DFT results

monoclinic Bi2InTe4Cl (C2/m) by PBEsol (remark: doubtful) => mean high-frequency relative permittivity 18.63, direction-averaged n(0) 4.317
tetragonal Zn2SnSiAs4 (I-42m), at 0.5 GPa by TASK => theoretical smallest direct gap 0.853 eV
cubic LiCaCoH6 (F-43m), -2% biaxial strain in the (110) plane by PBEsol => mean atomic volume 8.1 Å³ per atom
Ge3SiO8 (C2/m) by PET-OMAD-S (machine-learned potential) => Hill-averaged shear modulus GH 145.3 GPa, E_VRH 361.8 GPa, VRH Poisson's ratio 0.245, polycrystalline longitudinal elastic wave velocity vl 8.652 km s⁻¹, transverse wave speed cT in a polycrystalline solid 5.029 km s⁻¹, θD^el 798.5 K